DFT results

an extra Zn atom in amorphous SiOCN with 11% H, charge 0, mean over cells' lowest sites / r2SCAN (remark: this method missed its lab check; the glass is a bond-switching model) / distance from Zn to its nearest atom: 1.65 Å